First-principles data

At the HSE06+D3(BJ)//r2SCAN+rVV10 level, a single Zn adatom on bare monoclinic ZrO2(-111) (remark: the same calculation in r2SCAN+rVV10 missed its lab check on metal adatoms) shows an adsorption energy from the free atom (negative if bound) of -0.431 eV.
According to r2SCAN-D4//ωB97X-D3(BJ), the gas-phase dissociative electron attachment e⁻ + NbF4(NHMe) → NbF4 + NHMe⁻ (remark: not checked against measurements) has a thermochemical threshold energy at 0 K of 3.05 eV.
At the r2SCAN+rVV10 level, anatase TiO2 with 1 Al for Ti and 1 F for O in 8 formula units (lowest arrangement found, stress-free, space group Cm) (remark: not checked against measurements) shows an effective coordination number of Al of 6, a largest displacement of Al from its ideal site of 0.03 Å, a largest displacement of O from its ideal site of 0.10 Å and a largest displacement of F from its ideal site of 0.15 Å.
According to LAK on r2SCAN geometries, an O atom (bonded to 4 In at 2.14 to 2.24 Å) in amorphous ternary oxide containing indium and gallium in a mole ratio of 3 to 1 (defect-free, melt-quenched sample 1) (remark: such values missed their lab check; a learned potential made the glass) has a quadrupole coupling C_Q of ¹⁷O of 2.07 MHz.
According to ωB97M-V without VV10//ωB97X-D3(BJ), gaseous ZrCl(NH2) (name: amidochlorozirconium) (remark: not checked against measurements; a ground state's spin is unsure) has a mean static electronic polarizability of 14.7 Å³.
According to r2SCAN + transition-state theory with a kT/h prefactor, oxygen atom at a regular site near the amorphous Al₂O₃/amorphous InGa₃Zn₂O₈ interface (5.2 Å into the amorphous Al2O3 from interface 1, total charge +1, reaction: O-H → H on another O, sought towards the channel's middle) (remark: one path at one site in one model; the reactants have a lower arrangement; not checked against measurements) has a log10 of the zero-point-corrected forward rate per second (at 125 °C) of 8.6 and a log10 of the zero-point-corrected forward rate per second (at 400 °C) of 10.6.
At the PBE0-D3(BJ)//ωB97X-D3(BJ) level, the appearance of Cl⁺ from gaseous GaCl₂(OH₂) under electron impact (co-products: GaCl(OH₂) + 2 e⁻) (remark: not checked against measurements) shows a thermochemical threshold energy at 0 K of 15.35 eV.
At the rev-vdW-DF2 level, the dissociation of adsorbed CCH₂CH₂CHCCH₂CHC into adsorbed CCH₂CH₂CCCH₂CHC and H on Ir(211) (remark: not checked against measurements) shows a reaction energy (each species adsorbed separately) of -0.63 eV.
According to r2SCAN+rVV10, an N atom (in C7H18NSi, which has no bond to the surface; bonded to H, 2 C and Si; donating an H bond to O) of reacted trimethyl(pyrrolidino)silane (turned into C7H18NSi (with H from the slab, with no bond to the surface)) on a-SiO₂ (4.1 OH/nm²) (adsorbed at a surface density of 0.69 × 10¹⁴ per cm²) (remark: one small patch, and a learned potential made the glass; the surface is metastable, as it has a lower form; other products may be lower) has a bond length N-H of 1.11 Å, a shortest bond length N-C of 1.50 Å, a longest bond length N-C of 1.51 Å, a bond length N-Si of 1.82 Å, a hydrogen-bond length from H to its acceptor (donated to O) of 1.46 Å and a height above the adsorbate-free surface's top heavy atom of 0.8 Å.
According to RPBE, ZnO (space group P63mc) (wurtzite structure, in tension along [10-10], other stresses relaxed) (remark: not checked against measurements) has an engineering tensile strain at the peak stress of 18.1 %.
At the r2SCAN on r2SCAN+rVV10 geometries level, a surface Al atom (bonded to 6 Ru and 3 Al, and to 2 C and W of the adsorbate; 0.1 Å below the adsorbate-free surface's top heavy atom) beside intact adsorbed W(CO)6 on bare RuAl(110) (coverage 1.00 per nm²) (remark: at best metastable, as a reacted form is lower) shows a Bader charge of Al (ground state) of 2.05 e and a Bader charge of Al (with the core hole, counting its charge) of 0.73 e.
At the optB88-vdW//rev-vdW-DF2 level, the conversion of adsorbed Rh(acac)2 and adsorbed O to adsorbed Rh(CH₃C(O)CHC(CH₂)O)(acac) and adsorbed OH on Rh(211) (acac: acetylacetonate) (remark: the same calculation in rev-vdW-DF2 missed its lab check; the barrier may be too low, as DFT didn't follow the whole path) shows an activation barrier from the separately adsorbed reactants of 1.23 eV.
At the HSE level, a polar-face SiO₂/4H-SiC structure with one Si atom near the interface replaced by C (in 4H-SiC, 1.4 Å from C-face SiO₂/4H-SiC(000-1) interface 2, site coordinated by 4 C) (remark: one site in one model; this method missed its lab check) shows an isotropic C-13 hyperfine coupling of the atom with the most spin (charge state -1) of 109.1 MHz.
At the PBEsol ΔSCF on r2SCAN geometries level, Sn on Si's site in Si2N2O (space group Cmc21) (charge 0, atom: Si with 1 O at 1.62 Å and 3 N at 1.72 to 1.73 Å, 3.2 Å from the defect) (remark: such values missed their lab check; the frozen core may make Si's shifts 10 to 20% too large) shows a core-level Si 2p binding-energy shift (relative to the perfect crystal) of -0.26 eV.
According to r2SCAN-D4//ωB97X-D3(BJ), the gas-phase dissociative ionization e⁻ + W(C2H4)(CO)4 → W(C2H4)(CO)3⁺ + CO + 2 e⁻ (remark: not checked against measurements) has a thermochemical threshold energy at 0 K of 9.91 eV.
At the HSE06 on r2SCAN+rVV10 geometries level, perovskite-phase SrTiO₃ with Zr occupying 1 of the Ti sites in 8 formula units (cell relaxed at zero pressure) (remark: not checked against measurements) shows an energy relative to 0.875 perovskite SrTiO3 + 0.125 perovskite SrZrO3 of 41.7 meV per formula unit.